Crystal, Symmetry, System, Functional, Remark, Result
a-In-Ga-O (cation ratio In:Ga = 1:1), -, "Ga atom (bonded to 5 O; 3.83 Å from the defect) at an O vacancy (charge 0; the missing O was bonded to 2 In and 2 Ga; nearest metals In at 2.0 Å, Ga at 2.0 Å, Ga at 2.4 Å, In at 2.9 Å and In at 3.4 Å)", LAK on r²SCAN geometries, such values missed their lab check; a learned potential made the glass, quadrupole coupling C_Q of ⁷¹Ga 10.7 MHz
intermediate of the gas-phase ligand exchange Cu(acac)2 + Al(C2H5)3 → Cu(C2H5)(acac) + Al(C2H5)2(acac), -, "doublet, with both the old and the new bonds; acac: acetylacetonate", ωB97X-D3(BJ), -, Al-O distance (bond that the reaction forms) 1.84 Å; Al-O Mayer bond order (bond that the reaction forms) 0.59
"hydroxylated monoclinic ZrO2(001) surface bearing 7.5 bridging OH/nm², after 7.5 OH/nm² were substituted by F", -, "reaction OH(surface) + 1/2 F2(g) → F(surface) + 1/2 O2(g) + 1/2 H2(g), 1.07 nm² cell", rev-vdW-DF2//r²SCAN+rVV10, not checked against measurements, mean reaction energy (from zero up to this coverage) -0.67 eV
Al (aluminum), No. 225, "niobium replacing aluminum at the pure edge (1/2)⟨110⟩ dislocation, Burgers vector 1/2⟨110⟩, line along ⟨112⟩, glide plane (111), one defect per 9.8 Å of line", r²SCAN on PBEsol geometries, "this method missed its lab check; only the best place tried, as it's hardly bound or is repelled", binding energy to the dislocation (positive if they attract) -0.03 eV
Ge in place of one Si atom 5.1 Å below the Si-terminated C49-TiSi2(021) surface, -, axes a < c < b, BEEF-vdW on rescaled rev-vdW-DF2 geometries, the same calculation in rev-vdW-DF2 missed its lab check on pure metals; the real surface would probably be partly covered by its own adatoms, "substitution energy (Ge taken from solid Ge, Si returned to solid Si) 0.39 eV"
N diffusion into the Si-terminated NiSi2(111) surface, -, "the most weakly bound atom of an adsorbed layer of 5.9 N atoms/nm² (3 per cell), with the others left on the surface, from its most stable site up to 2.58 Å deep to that 2.58 to 5.16 Å deep", BEEF-vdW on rescaled rev-vdW-DF2 geometries, "not checked against measurements; the layer reconstructs the surface, and other reconstructions may be lower; a whole plane shifted sideways, so it may depend on the slab's size", overall barrier (without zero-point energy) 1.63 eV
elementary step SiH2I2* → SiHI2* + H* over Co/Si-terminated CoSi(100) with 20.5 Co adatoms per nm², -, 1.17 nm² cell, RPBE//rev-vdW-DF2, the saddle is mainly another motion than the bond's breaking; further bonds break past the saddle, energy of the transition state relative to the gas-phase reactant 0.08 eV
pristine copper (100) substrate, -, "C atom (bonded to 2 C and N, and to Cu of the surface) of intact adsorbed aniline, coverage 0.99 per nm²", r²SCAN ΔSCF on r²SCAN+rVV10 geometries, "its lab check passed, but had no case like this", "core-level C 1s binding energy (from the Fermi level, calibrated to one measured line) 285.84 eV"
bixbyite yttrium oxide, -, "H-Zr pair (H(i)–Zr(Y)), charge 0, C1 symmetry, local vibrational mode: the 3rd highest of 3", PBEsol at r²SCAN's lattice, -, harmonic wavenumber 917 cm-1
clean wurtzite ZnO(10-10), -, "Cl atom (bonded to 2 Zn of the surface; Cl-surface Zn 2.25 to 2.47 Å) of the adsorbed product of the step TiCl3* → TiCl2* + Cl* (earlier: TiCl4 dissociates at its bond to Cl), coverage 0.75 per nm²", r²SCAN+rVV10, the product may have lower forms, height above the adsorbate-free surface's top heavy atom 2.1 Å
amorphous 2:1:3 indium-gallium-zinc oxide, -, "O atom (bonded to 2 In, 1 Ga and 1 Zn; 3.27 Å from the defect) at interstitial H (charge -1; as a hydroxyl; nearest metals In at 2.5 Å, In at 2.5 Å, Zn at 2.9 Å, In at 2.9 Å and Zn at 3.0 Å)", r²SCAN, "not checked against measurements; a learned potential made the glass; metals trap two of the electrons, and in HSE06 such forms are almost never as stable as charge +1; includes a lasting rearrangement of the glass; without the cell's charged background, about 0.2 eV higher per unit of positive charge; with the core hole its sign may differ", initial-state O 1s binding-energy shift (relative to its element's mean in the defect-free film) 0.04 eV; initial-state O 1s binding-energy shift (relative to the same atom without the defect) 0.05 eV
TiSi (titanium monosilicide), No. 62, "Sn diffusing interstitially, axes b < c < a", PBEsol on r²SCAN geometries, not checked against measurements, "migration barrier (along [100]) 2.24 eV; migration barrier (in all three dimensions) 2.95 eV; solution energy at the highest saddle (against bulk Sn) 7.77 eV; energy of the true interstitial above the lowest form, where it takes a host atom's site 2.47 eV; migration barrier as a true interstitial, never resting on a host atom's site 0.65 eV"
amorphous InGaZnO4 surface with OH at an areal density of 6.9 nm⁻², -, "C atom (bonded to 3 H and N; one of 2 alike) of intact adsorbed (3-dimethylaminopropyl)dimethylindium, coverage 0.86 per nm²", HSE06 ΔSCF on r²SCAN+rVV10 geometries, "its lab check passed, but had no case like this; one small patch, and a learned potential made the glass; the surface is metastable, as it has a lower form; partly dissociated, with a bond stretched by over 18%; a bond of the surface opens", "core-level C 1s binding energy (from the vacuum level of the adsorbate-free surface, calibrated to one measured line) 290.50 eV"
one Pd atom filling a single Co vacancy 0.7 Å beneath the Si-terminated (111) facet of CoSi2, -, -, BEEF-vdW on rescaled rev-vdW-DF2 geometries, the same calculation in rev-vdW-DF2 missed its lab check on pure metals; the thin clean slab is slightly more stable with its upper planes slid, "substitution energy (Pd taken from solid Pd, Co returned to ferromagnetic solid Co) 0.20 eV; segregation energy (from the like site 3.8 Å deep, negative if this site is favored) -0.62 eV"
SiO2/Si(001), -, O atom (bonded to 2 Si at 1.61 to 1.62 Å with an angle of 138°; 3.8 Å from the defect's centre; 0.3 Å into the Si from the interface) at C on Si's site with added H (charge 0; spin moment 1 μB; 3.7 Å into the Si from the interface) in a stack, PBEsol ΔSCF on HSE06 geometries, atoms' shifts narrowly missed their lab check; one small model of the interface; includes this model's interface dipole, initial-state part of the O 1s shift (relative to the mean line inside the amorphous SiO2 without the defect) -0.11 eV; final-state (screening) part of the O 1s shift (relative to the mean line inside the amorphous SiO2 without the defect) -0.91 eV
a-Ga-Zn-O (cation ratio Ga:Zn = 1:2), -, "O atom (bonded to 1 Ga and 3 Zn; 3.25 Å from the defect) at interstitial H (charge +1; as a hydroxyl; nearest metals Zn at 2.3 Å, Zn at 2.5 Å, Ga at 2.6 Å, Zn at 2.8 Å and Ga at 2.9 Å)", HSE06 on r²SCAN geometries, such values missed their lab check; a learned potential made the glass; includes a lasting rearrangement of the glass, quadrupole coupling C_Q of ¹⁷O 2.66 MHz